First-principles data

Li8Pb3 (space group C2/m) was studied in r2SCAN+rVV10+SOC, where its formation energy per atom equals -0.41 eV atom⁻¹.

YWAs$_{3}$ (space group P2$_{1}$/m) was studied in r²SCAN, where its formation energy per atom equals -0.29 eV atom⁻¹.